Computed values

Calculations on Ag12Sn3Sb [Fmm2] with PET-OMat-S (machine-learned potential) yield a transverse speed of sound in a polycrystal of 1.359 km/s and an elastic Debye temperature of 169.8 K.